SnPtS4, sheet | rSCAN | ionization potential 6.43 eV
Sc<sub>2</sub>Ge<sub>2</sub>Te<sub>5</sub> in P-3m1 | DFT-LDA | hole mass (harmonic mean over directions) 0.514 m_e
tin selenide (SnSe), freestanding sheet | HSE03 (remark: doubtful: the k-points may have missed a band edge, or a crossing of bands) | electron affinity 3.24 eV
titanium orthosilicate (TiSiO<sub>4</sub>) in F-43m | r2SCAN meta-GGA | formation energy -3.13 eV per atom
Ge<sub>3</sub>Sn in R3m, -1.5% uniaxial strain along [11-20] | GGA-PBE | calculated band gap 0.00 eV
In3B5As8 in Pm | PET-MAD-S 1.6 (machine-learned potential) | formation energy 0.17 eV per atom
manganese germanium nitride (MnGeN<sub>2</sub>) in P3m1, +2% biaxial strain in the (0001) plane, other dimensions held | DFT-LDA (remark: not the ground state) | net magnetic moment 0.60 μB per atom
In<sub>2</sub>GaAlP<sub>4</sub> in Cm | GGA-PBEsol | formation energy -0.31 eV per atom